{"compound": "amorphous Ga-Zn oxide (Ga:Zn = 1:1)", "system": "O atom (bonded to 1 Ga and 2 Zn; 3.25 Å from the defect) at an O vacancy (charge +2; the missing O was bonded to 3 Ga; nearest metals Ga at 1.8 Å, Ga at 1.8 Å, Ga at 2.3 Å, Zn at 3.3 Å and Zn at 3.4 Å)", "method": "r²SCAN", "remark": "not checked against measurements; a learned potential made the glass; includes a lasting rearrangement of the glass; without the cell's charged background, about 0.2 eV higher per unit of positive charge; with the core hole its sign may differ", "initial-state O 1s core-level shift (CLS) from the mean O binding energy in the defect-free film [eV]": -0.29, "initial-state O 1s core-level shift (CLS) from the same atom's binding energy in the pristine structure [eV]": 0.08}
{"compound": "amorphous mixed oxide of indium, gallium and zinc in the atomic proportions 10:1:1", "system": "O atom (bonded to 3 In; to 4 In without the defect; 2.64 Å from the defect) at an O vacancy (charge +2; the missing O was bonded to 4 In; nearest metals In at 2.3 Å, In at 2.5 Å, In at 2.5 Å, In at 3.1 Å and In at 3.6 Å)", "method": "r²SCAN", "remark": "not checked against measurements; a learned potential made the glass; without the cell's charged background, about 0.2 eV higher per unit of positive charge; with the core hole its sign may differ", "initial-state O 1s core-level shift (CLS) from the mean O binding energy in the defect-free film [eV]": 0.24, "initial-state O 1s core-level shift (CLS) from the same atom's binding energy in the pristine structure [eV]": 0.27}
{"compound": "amorphous In-Ga-Zn oxide (In:Ga:Zn = 1:4:1)", "system": "O atom (bonded to 4 Ga; 3.45 Å from the defect) at interstitial H (charge -1; as a hydroxyl; nearest metals Ga at 2.4 Å, Ga at 2.6 Å, Zn at 2.7 Å, Ga at 2.8 Å and In at 3.0 Å)", "method": "r²SCAN", "remark": "not checked against measurements; a learned potential made the glass; it may ionize in a larger cell; metals trap two of the electrons, and in HSE06 such forms are almost never as stable as charge +1; without the cell's charged background, about 0.2 eV higher per unit of positive charge; with the core hole its sign may differ", "initial-state O 1s core-level shift (CLS) from the mean O binding energy in the defect-free film [eV]": -0.07, "initial-state O 1s core-level shift (CLS) from the same atom's binding energy in the pristine structure [eV]": 0.13}
{"compound": "amorphous indium-gallium oxide (2:1 In:Ga)", "system": "O atom (bonded to 1 In and 2 Ga; 3.22 Å from the defect) at an O vacancy holding one H (charge +1; as H on metal; the missing O was bonded to 2 In and 1 Ga; nearest metals Ga at 1.9 Å, In at 2.1 Å, In at 2.4 Å, Ga at 3.0 Å and In at 3.1 Å)", "method": "r²SCAN", "remark": "not checked against measurements; a learned potential made the glass; without the cell's charged background, about 0.2 eV higher per unit of positive charge; with the core hole its sign may differ", "initial-state O 1s core-level shift (CLS) from the mean O binding energy in the defect-free film [eV]": 0.13, "initial-state O 1s core-level shift (CLS) from the same atom's binding energy in the pristine structure [eV]": 0.05}
{"compound": "amorphous indium-gallium oxide (1:1 In:Ga)", "system": "O atom (bonded to 1 In and 2 Ga; 3.86 Å from the defect) at an O vacancy with one H 3.2 Å away (charge -1; as H on metal; the missing O was bonded to 1 In and 2 Ga; the metals nearest to the vacant site are In at 1.7 Å, Ga at 1.7 Å, Ga at 2.2 Å, Ga at 2.6 Å and Ga at 3.5 Å)", "method": "r²SCAN", "remark": "not checked against measurements; a learned potential made the glass; metals trap two of the electrons, and in HSE06 such forms are almost never as stable as charge +1; includes a lasting rearrangement of the glass; without the cell's charged background, about 0.2 eV higher per unit of positive charge; with the core hole its sign may differ", "initial-state O 1s core-level shift (CLS) from the mean O binding energy in the defect-free film [eV]": -0.38, "initial-state O 1s core-level shift (CLS) from the same atom's binding energy in the pristine structure [eV]": -0.01}
{"compound": "amorphous indium-zinc oxide (2:1 In:Zn)", "system": "O atom (bonded to 3 In; 2.80 Å from the defect) at an O vacancy with one H 2.7 Å away (charge -1; as H on metal; the missing O was bonded to 3 In and 1 Zn; the metals nearest to the vacant site are In at 1.5 Å, In at 2.1 Å, Zn at 2.2 Å, In at 2.4 Å and In at 3.7 Å)", "method": "r²SCAN", "remark": "not checked against measurements; a learned potential made the glass; it may ionize in a larger cell; metals trap two of the electrons, and in HSE06 such forms are almost never as stable as charge +1; without the cell's charged background, about 0.2 eV higher per unit of positive charge; with the core hole its sign may differ", "initial-state O 1s core-level shift (CLS) from the mean O binding energy in the defect-free film [eV]": -0.12, "initial-state O 1s core-level shift (CLS) from the same atom's binding energy in the pristine structure [eV]": 0.02}
{"compound": "amorphous mixed oxide of indium, gallium and zinc in the atomic proportions 3:2:1", "system": "O atom (bonded to 1 In and 2 Ga; 2.18 Å from the defect) at an O vacancy holding one H (charge +1; as H on metal; the missing O was bonded to 1 In, 1 Ga and 2 Zn; nearest metals Ga at 1.9 Å, Zn at 2.3 Å, In at 2.5 Å, Zn at 2.6 Å and Ga at 3.2 Å)", "method": "r²SCAN", "remark": "not checked against measurements; a learned potential made the glass; includes a lasting rearrangement of the glass; without the cell's charged background, about 0.2 eV higher per unit of positive charge; with the core hole its sign may differ", "initial-state O 1s core-level shift (CLS) from the mean O binding energy in the defect-free film [eV]": 0.13, "initial-state O 1s core-level shift (CLS) from the same atom's binding energy in the pristine structure [eV]": 0.03}
{"compound": "amorphous gallium-zinc oxide (5:1 Ga:Zn)", "system": "O atom (bonded to 3 Ga; 2.73 Å from the defect) at an O vacancy with one H 2.1 Å away (charge -1; as H on metal; the missing O was bonded to 3 Ga; the metals nearest to the vacant site are Ga at 1.5 Å, Ga at 1.6 Å, Ga at 2.1 Å, Ga at 3.2 Å and Zn at 3.3 Å)", "method": "r²SCAN", "remark": "not checked against measurements; a learned potential made the glass; metals trap two of the electrons; without the cell's charged background, about 0.2 eV higher per unit of positive charge; with the core hole its sign may differ", "initial-state O 1s core-level shift (CLS) from the mean O binding energy in the defect-free film [eV]": -0.79, "initial-state O 1s core-level shift (CLS) from the same atom's binding energy in the pristine structure [eV]": -0.18}